First-principles data

Pb$_2$STe (space group C2/m), (010) facet, slab thickness = 11.0 Å by GGA-PBE => CBM depth below vacuum 4.22 eV